DFT results

transition-state theory on rev-vdW-DF2//r²SCAN+rVV10 gives the reaction Hf(NMe2)4 → HfC8H24N4(H)* (in which the surface's O-H bond parts, with what it took from the surface in brackets; Hf(NMe2)4 = tetrakis(dimethylamido)hafnium) at a full inhibitor layer of isopropanol (bound by iPrOH + OH* → C3H7O* + H2O; 5.0 per nm²) on amorphous HfO2 with 6.7 OH per nm² (1.19 nm² cell, gas at 10 Pa) (remark: not checked against measurements; a product has no bond to the surface, and might desorb; one patch of a glass that a learned potential made; with estimated vibrations) a log10 of the back-reaction rate constant in s⁻¹ at 250 °C of 7.4.